FeCePb2O6 (R3) by r²SCAN+U -> ΔE_f -1.93 eV atom⁻¹
KBaTaS4 (P21/m) by r²SCAN+rVV10 -> ΔE_f -1.70 eV atom⁻¹